According to PBEsol, VNi₂AgS₄ (space group P4̄2m, No. 111) (under uniaxial strain of +2.4% in the [110] direction) has a min. optical phonon freq. at Γ (imag. as negative) of 61.78 cm-1.
According to rev-vdW-DF2, Ba2AuCuAl6 (space group R-3m) has an electronic density of states near the Fermi level (within about 0.2 eV) of 0.342 states/eV per atom.